First-principles data

At the r²SCAN on r²SCAN+rVV10 geometries level, a C atom (in C2F3O2; bonded to 2 O and C) of reacted CF3COOH (split into C2F3O2 (on Zr) and H (on O)) on hydroxylated monoclinic ZrO2(-111), with 4.5 bridging OH per nm² (coverage 0.75 per nm²) (remark: other products may be lower) shows a ground-state Bader charge of C of 1.81 e. At the r²SCAN on r²SCAN+rVV10 geometries level, a C atom (bonded to 3 C and Ru; one of 2 alike) of intact adsorbed tricarbonyl(2,3-dimethylbutadiene)ruthenium on Ru(0001) with one hcp-bound O atom per four top-layer Ru atoms (2×2 periodicity) (at a coverage of 0.99/nm²) (remark: at best metastable, as a reacted form is lower) shows a ground-state Bader charge of C of -0.10 e, a Q_Bader of C (final state, incl. core-hole charge) of -1.20 e and a screening electrons gained by the adsorbate with the core hole (Bader count, which overstates charge transfer) of 0.83.